First-principles data

crystal, case, theory, remark, vertical level above valence band of Si (charge -2 to -1) [eV], relaxation energy after the vertical transition (charge -2 to -1) [eV], mass-weighted displacement ΔQ between the charge states (-1/-2) [amu^½ Å]
V_Si near the interface of ZrO2-capped SiO2 on Si(001), "in Si, d = 1.7 Å from interface 1 (top Si(001) face/SiO2), site CN = 4 (Si)", hybrid DFT (HSE06), one site in one model; one charge is only metastable; a nearby site is lower; a lower state of another sort isn't counted; includes a wider rearrangement of the stack; not converged with the cell's size; this method missed its lab check, 0.99, 0.19, 2.1
single Si vacancy in the near-interface region of Si2N2O on (001)-oriented Si, "2.3 Å deep on the Si side of interface 1, 4 Si bonds at the site", hybrid DFT (HSE06), one site in one model; one charge is only metastable; a nearby site is lower; a lower state of another sort isn't counted; not converged with the cell's size; this method missed its lab check; includes rebonding, 0.84, 0.34, 5.2